With r²SCAN+rVV10, we obtain for tetragonal Cs2RbAg2Br7 (space group I4/mmm) a shortest Ag–Br bond length of 2.65 angstrom, a shortest Cs–Br bond length of 3.58 angstrom and a shortest Rb–Br bond length of 3.66 angstrom.
Calculations on orthorhombic CaCr2O(PO4)2 (space group Pnma) with r²SCAN+U yield a shortest P–O bond length of 1.49 angstrom, a shortest Cr–O bond length of 1.89 angstrom and a shortest Ca–O bond length of 2.31 angstrom.
Calculations on monoclinic La3PTe2 (space group C2/c) with r²SCAN+rVV10 yield a shortest La–P bond length of 2.98 angstrom and a shortest La–Te bond length of 3.17 angstrom.
With r²SCAN+U, we obtain for tetragonal CoFe2F8 (space group I-42m) a shortest Fe–F bond length of 1.89 angstrom and a shortest Co–F bond length of 1.99 angstrom.
Calculations on tetragonal Ba2IrSbN (space group P4/mmm) with r²SCAN+rVV10 yield a shortest Ir–N bond length of 1.85 angstrom, a shortest Ba–N bond length of 3.03 angstrom and a shortest Ba–Sb bond length of 3.55 angstrom.
With r²SCAN+rVV10, we obtain for triclinic C16H15AgN4O3S (space group P-1) a shortest C–H bond length of 1.08 angstrom, a shortest C–N bond length of 1.35 angstrom, a distance between nearest carbon atoms of 1.37 angstrom, a shortest O–S bond length of 1.46 angstrom and a shortest Ag–N bond length of 2.17 angstrom.
Calculations on tetragonal Pd6Pt2Al (space group P42/mnm) with r²SCAN yield a shortest Pt–Al bond length of 2.70 angstrom, a shortest Pd–Pt bond length of 2.71 angstrom and a shortest Pd–Al bond length of 2.73 angstrom.
Calculations on Ca3AgZn2 (space group P4/mmm) with r²SCAN yield a shortest Ca–Zn bond length of 3.16 angstrom and a shortest Ca–Ag bond length of 3.20 angstrom.
Calculations on tetragonal SrMgGaGe2 (space group I-4m2) with r²SCAN yield a shortest Ga–Ge bond length of 2.71 angstrom, a shortest Mg–Ge bond length of 2.71 angstrom and a shortest Sr–Ge bond length of 3.35 angstrom.
With r²SCAN, we obtain for trigonal ThAg2P2 (space group P-3m1) a shortest Ag–P bond length of 2.62 angstrom and a shortest Th–P bond length of 2.91 angstrom.
Calculations on triclinic C14H24N6O12S2Zn (space group P-1) with r²SCAN+rVV10 yield a shortest Zn–O bond length of 2.09 angstrom.
Calculations on Tl3Np2VSe6 (space group C2/m) with r²SCAN+rVV10 yield a shortest V–Se bond length of 2.70 angstrom, a shortest Np–Se bond length of 2.87 angstrom and a shortest Tl–Se bond length of 3.25 angstrom.
With r²SCAN, we obtain for tetragonal LiBePO4 (space group I-4) a shortest P–O bond length of 1.54 angstrom, a shortest Be–O bond length of 1.64 angstrom and a shortest Li–O bond length of 2.02 angstrom.
Calculations on monoclinic Cu(HSO4)2 (space group P21/c) with r²SCAN+U yield a shortest H–O bond length of 1.00 angstrom, a shortest S–O bond length of 1.45 angstrom and a shortest Cu–O bond length of 1.96 angstrom.
With r²SCAN, we obtain for cubic V6IrAs (space group Pm-3) a distance between nearest vanadium atoms of 2.36 angstrom, a shortest V–As bond length of 2.65 angstrom and a shortest V–Ir bond length of 2.65 angstrom.
With r²SCAN, we obtain for monoclinic Pd3PtAu6 (space group P21/m) a distance between nearest platinum atoms of 2.80 angstrom, a shortest Pt–Au bond length of 2.82 angstrom and a shortest Pd–Au bond length of 2.83 angstrom.
Calculations on CaLaNi4 (space group F-43m) with r²SCAN yield a distance between nearest nickel atoms of 2.54 angstrom, a shortest Ca–Ni bond length of 2.99 angstrom and a shortest La–Ni bond length of 2.99 angstrom.
With r²SCAN, we obtain for tetragonal ScMnCoGe2 (space group I-4m2) a shortest Co–Ge bond length of 2.40 angstrom, a shortest Mn–Ge bond length of 2.40 angstrom and a shortest Sc–Ge bond length of 2.95 angstrom.
With r²SCAN, we obtain for tetragonal TmVO4 (space group I41/a) a shortest V–O bond length of 1.72 angstrom and a shortest Tm–O bond length of 2.30 angstrom.
Calculations on monoclinic Rb3TlNp2S6 (space group C2/m) with r²SCAN+rVV10 yield a shortest Np–S bond length of 2.54 angstrom, a shortest Tl–S bond length of 3.10 angstrom and a shortest Rb–S bond length of 3.17 angstrom.
Calculations on triclinic VNi4Pd2 (space group P1) with r²SCAN yield a shortest V–Ni bond length of 2.41 angstrom, a distance between nearest nickel atoms of 2.43 angstrom, a shortest V–Pd bond length of 2.50 angstrom and a shortest Ni–Pd bond length of 2.51 angstrom.
Calculations on Dy3Zn11 (space group Immm) with r²SCAN yield a distance between nearest zinc atoms of 2.45 angstrom and a shortest Dy–Zn bond length of 3.01 angstrom.
Calculations on VRhGa (space group P-62m) with r²SCAN yield a shortest Rh–Ga bond length of 2.53 angstrom and a shortest V–Rh bond length of 2.61 angstrom.
Calculations on monoclinic C16H14I2N2 (space group P21/c) with r²SCAN+rVV10 yield a shortest C–H bond length of 1.08 angstrom, a shortest C–N bond length of 1.27 angstrom, a distance between nearest carbon atoms of 1.38 angstrom and a shortest C–I bond length of 2.12 angstrom.
With r²SCAN+rVV10, we obtain for monoclinic CaSiSe3 (space group P21/c) a shortest Si–Se bond length of 2.22 angstrom and a shortest Ca–Se bond length of 2.87 angstrom.
Calculations on rhombohedral ZnAlPSe (space group R3m) with r²SCAN yield a shortest Zn–P bond length of 2.33 angstrom, a shortest Al–P bond length of 2.37 angstrom and a shortest Al–Se bond length of 2.44 angstrom.
Calculations on SrYCu2 (space group Amm2) with r²SCAN yield a distance between nearest copper atoms of 2.51 angstrom, a shortest Y–Cu bond length of 2.87 angstrom and a shortest Sr–Cu bond length of 3.14 angstrom.
Calculations on LiAgTcBr6 (space group P-31c) with r²SCAN+rVV10 yield a shortest Tc–Br bond length of 2.52 angstrom, a shortest Li–Br bond length of 2.66 angstrom and a shortest Ag–Br bond length of 2.83 angstrom.
With r²SCAN, we obtain for orthorhombic MgRuPtGa (space group Pmmm) a shortest Mg–Pt bond length of 2.63 angstrom and a shortest Ru–Ga bond length of 2.63 angstrom.
Calculations on tetragonal ScTaFe2 (space group P4/mmm) with r²SCAN yield a shortest Sc–Fe bond length of 2.65 angstrom and a shortest Ta–Fe bond length of 2.65 angstrom.
Calculations on orthorhombic Sc5Si4 (space group Pnma) with r²SCAN yield a distance between nearest silicon atoms of 2.45 angstrom and a shortest Sc–Si bond length of 2.68 angstrom.
Calculations on orthorhombic TaMoRhPt (space group Pmmm) with r²SCAN yield a shortest Rh–Pt bond length of 2.77 angstrom and a shortest Ta–Mo bond length of 2.77 angstrom.